Simulation summary

With PBEsol, we obtain for the (100) surface of Mg2V3O8 (space group C2/m) (4.9 Å film) a surface energy per unit area of 1.18 J/m².
Calculations on a MgHfNiCu(110) slab (space group F-43m) (8.8 Å thick layer) with PBEsol yield a density of states within about 0.2 eV of the Fermi energy of 0.771 states/eV per atom.
With PBEsol, we obtain for Mo5Ag (space group C2/m) a Debye temperature from elastic constants of 403.5 K.
Calculations on neutral antisite gold on the indium sublattice (AuIn) (next to 3 Ag, 5 Au and 2 In) in Au3Ag2In3 (space group C2/m) (calculated in a cell of 24 atoms) with LDA yield a density of states within about 0.4 eV of the Fermi energy of 0.322 states/eV per atom.
Calculations on Mg substituting for Sb in Sb2Se2Te (space group R-3m) (1 in 14) with HSE06+D3(BJ) (remark: doubtful) yield a ΔE_sub of -1.90 eV.
With PBEsol+U, we obtain for tin-site bismuth (BiSn) in Ba3MnSn2O9 (space group P-3m1) (1 out of 4) a total magnetization of the cell of 6.922 μB and a largest local spin magnetic moment μ_spin of 3.372 μB.
With mBEEF, we obtain for a neutral silicon vacancy (VSi) (site 2 of 7) in SnGe4Si7 (space group P3m1) (36-atom supercell, referenced to the pure elements) (remark: doubtful: it includes the strain energy of another functional's geometry) an energy of formation of 1.31 eV.
With HSE06, we obtain for MgNbRuIr (space group F-43m) a calculated electronic gap between occupied and empty levels of 0.069 eV.
Calculations on VWBC (space group Pm) with LDA yield a density of states within about 0.4 eV of the Fermi energy of 0.508 states/eV per atom.
With rev-vdW-DF2, we obtain for aluminum-site antimony (SbAl) in CsCl-type ruthenium monoaluminide (x_Sb = 6.25%) a density of states within about 0.4 eV of the Fermi energy of 0.709 states/eV per atom.
With r2SCAN+D3(BJ), we obtain for Pd4Se7S (space group P3m1) a cell volume per atom of 19.4 Å3/atom.
Calculations on antimony-site arsenic (AsSb) in In2Al2P3Sb (space group R3m) (1 out of 4) with r2SCAN yield an a-axis length of 4.100 Å, a c-axis lattice parameter of 40.66 Å, a mean dopant–neighbour distance over the 4 closest atoms of 2.553 Å and a relative change in volume per atom of -1.397 %.
Calculations on a two-dimensional crystal of HfTiSnS6 (space group R3) (2 layers thick) with LDA (remark: doubtful: the cells may differ in a second way, such as a distortion that only some of them made, so their differences needn't come from the stated change) yield an ionization energy of 6.68 eV.
With r2SCAN, we obtain for ScHf2N3 (space group P-3m1) a density of states within about 0.4 eV of the Fermi energy of 0.264 states/eV per atom.
Calculations on BaPt2Al2 (space group I4/mmm) with SevenNet-l3i5 (machine-learned potential) yield a formation energy of -0.98 eV per atom.
Calculations on Ti3Pb (space group Cmcm) with HSE06 yield a calculated band-gap energy of 0.00 eV.